1. monoclinic Cu2GeS3 (Cc), Cu vacancy, site 4a at 0 0.08 0: r2SCAN with HSE06 band edges acceptor ionization energy (0/-) 0.06 eV, (0/-) charge transition level below the CBM 1.14 eV
2. SbOF3 (P-1, no. 2), v_F defect, 2i position, fractional coordinates 0.4, 0.13, 0.27: HSE06 (+/0) charge transition level above the VBM 3.00 eV, donor ionization energy (+/0) 1.90 eV, acceptor ionization energy (0/-) 3.12 eV, (0/-) charge transition level below the CBM 1.78 eV
3. indium gallium zinc oxide (P2/m, no. 10), Li_Zn–Al_Zn pair, alloy with ordered site occupancy: PBE0 (+/0) charge transition level above the VBM 0.60 eV
4. wurtzite cadmium(II) telluride, Te_Cd defect: r2SCAN+rVV10 with HSE06 band edges (2+/+) charge transition level above the VBM 0.10 eV, (2+/+) charge transition level below the CBM 1.51 eV, (+/0) charge transition level above the VBM 0.41 eV, donor ionization energy (+/0) 1.20 eV, acceptor ionization energy (0/-) 1.37 eV, (0/-) charge transition level below the CBM 0.25 eV
5. columbite-type zinc metavanadate, N_O defect, on the 8d position, fractional coordinates 0.08, 0.12, 0.6: HSE06 (remark: further charges may be stable) (3+/-) charge transition level above the VBM 1.92 eV, (3+/-) charge transition level below the CBM 1.59 eV
6. Rb2Na3ReO6 (C2/m, no. 12), N_O defect, crystallographic position 8j, x/a = 0.22, y/b = 0.37, z/c = 0.7: r2SCAN with HSE06 band edges acceptor ionization energy (0/-) 2.07 eV, (0/-) charge transition level below the CBM 1.47 eV
7. Ta2O3(TeO3)2 (P21/c, no. 14), H_i defect: r2SCAN with HSE06 band edges (remark: further charges may be stable) (+/-) charge transition level above the VBM 3.59 eV, (+/-) charge transition level below the CBM 1.08 eV
8. Mg2Al2Se5 (P-3m1, no. 164), Li_Mg defect: DD-RSH-CAM (remark: further charges may be stable) acceptor ionization energy (0/-) 0.60 eV, (0/-) charge transition level below the CBM 2.11 eV
9. Ag2Al2SeS3 (C2, no. 5), N_S defect, crystallographic site 2b, atomic coordinates (0, 0.72, 0.5): HSE06 acceptor ionization energy (0/-) 0.58 eV, (0/-) charge transition level below the CBM 2.33 eV
10. MgCd4Se5 (I-4, no. 82), magnesium-site vanadium: HSE06 (+/0) charge transition level above the VBM 1.49 eV, donor ionization energy (+/0) 0.45 eV
11. 1:2 ordered perovskite barium magnesium niobium oxide, Mg_Ba defect, Wyckoff position 2d (1/3, 2/3, 0.33): HSE06 (2+/0) charge transition level above the VBM 0.96 eV, (2+/0) charge transition level below the CBM 3.31 eV
12. perovskite calcium zirconium sulfide, H_i defect: DD-RSH-CAM (remark: further charges may be stable) (+/-) charge transition level above the VBM 2.12 eV, (+/-) charge transition level below the CBM 0.10 eV
13. Mg2TiO4 (P4122), Mg on Ti's site: r2SCAN with HSE06 band edges (remark: further charges may be stable) (-/2-) charge transition level above the VBM 2.17 eV, (-/2-) charge transition level below the CBM 3.07 eV
14. SrSc2F8 (C2/m, no. 12), Mg_Sc defect: HSE06 acceptor ionization energy (0/-) 1.33 eV, (0/-) charge transition level below the CBM 6.77 eV
15. Li2Mg2(SO4)3 (Pbcn, no. 60), Li_Mg defect: DD-RSH-CAM (remark: further charges may be stable) acceptor ionization energy (0/-) 3.06 eV, (0/-) charge transition level below the CBM 7.98 eV
16. c-indium sesquioxide, F_i–Zr_In pair: r2SCAN (+/0) charge transition level above the VBM 0.02 eV